First-principles data

At the DFT-PBEsol level, Cs2SnI6 double perovskite shows an E_form of -1.1 eV atom⁻¹. At the WC level, MnAu4Cd3 (space group I4/mmm) (remark: doubtful: it includes the strain energy of another functional's geometry) shows an E_form of -0.1 eV atom⁻¹. According to MACE-MPA-0 (machine-learned potential), rhombohedral In5N4Sb (space group R3m, rhombohedral) has an E_form of 0.1 eV atom⁻¹. According to DFT (LDA), In2GeTe4 (space group I-4m2) (remark: doubtful: it includes the strain energy of another functional's geometry) has an E_form of -0.1 eV atom⁻¹. According to DFT (r2SCAN), trigonal GaGeP (space group P3m1, trigonal) has an E_form of -0.3 eV atom⁻¹. At the DFT-PBEsol level, Ni8Sn3 (space group C2/m) shows an E_form of -0.2 eV atom⁻¹. At the DFT (r2SCAN) level, tetragonal Pb2HfSe4 (space group I4/mmm, tetragonal) shows an E_form of -0.8 eV atom⁻¹. According to SevenNet-0 (machine-learned potential), tetragonal PbZnSbF (space group P4/nmm, tetragonal) has an E_form of -0.9 eV atom⁻¹.